Computed values

ωB97M-V//ωB97X-D3(BJ) gives the gas-phase dissociative electron attachment e⁻ + InMe2(hfac) → InMe2 + hfac⁻ (hfac: hexafluoroacetylacetonato) (remark: not checked against measurements) a thermodynamic threshold (T = 0 K) of 0.44 eV. CCSD(T)//ωB97X-D3(BJ) predicts that the gas-phase dissociative electron attachment e⁻ + NbO(NH2) → NbO + NH2⁻ (remark: not checked against measurements; some of this molecule's thresholds have a large triples correction) has a thermodynamic threshold (T = 0 K) of 2.91 eV. CCSD(T)//ωB97X-D3(BJ) gives the gas-phase EI fragmentation pathway SnCl(NH2)3 + e⁻ → [SnCl(NH2)2]⁺ + NH2 + 2e⁻ (remark: not checked against measurements) a thermodynamic threshold (T = 0 K) of 10.44 eV. B2GP-PLYP-D3(BJ)//ωB97X-D3(BJ) gives the gas-phase dissociative electron attachment e⁻ + Hf(MeCp)2Me(OMe) → Hf(MeCp)2(OMe)⁻ + CH3 (remark: not checked against measurements) a thermodynamic threshold (T = 0 K) of 2.67 eV.